First-principles data

Crystal & Case & Functional & Wiberg index of the copper–carboxyl oxygen bond & Smallest Cu–O(water) Wiberg bond index (WBI) & Highest Wiberg bond index (WBI) between Cu and a coordinated water molecule \\
\hline
Cu(C$_4$H$_4$O$_5$)(H$_2$O)$_3$⁻ (aq) & roughly seesaw, singlet, ligand bound by 1 carboxyl O, protonated at alcohol O; ligand, in any protonation state: L-malate & ωB97M-V/SMD//B3LYP-D4 with no outer waters & 0.20 & 0.05 & 0.15 \\